* Au<sub>5</sub>Sb (R32, no. 155), (0001) plane strained biaxially by -1.6%: DFT (PBEsol) (remark: doubtful) E<sub>strained</sub> − E<sub>unstrained</sub> 3.082 meV/atom
* 3C-SiC (F-43m, no. 216), (001) plane strained biaxially by +1%: Tersoff (force field) E<sub>strained</sub> − E<sub>unstrained</sub> 2.672 meV/atom, avg. in-plane stress (+ = tension) 4.091 GPa
* MgCd<sub>3</sub>Zn<sub>3</sub>Se<sub>7</sub> (R3m, no. 160), biaxially strained by +4.5% in the (0001) plane, cell otherwise fixed: PET-OMat-S (machine-learned potential) E<sub>strained</sub> − E<sub>unstrained</sub> 33.59 meV/atom, avg. in-plane stress (+ = tension) 4.036 GPa
* GeSiO4 (P321), +2% biaxial strain in the (0001) plane: DFT (PBEsol) E<sub>strained</sub> − E<sub>unstrained</sub> 2.343 meV/atom, avg. in-plane stress (+ = tension) 1.192 GPa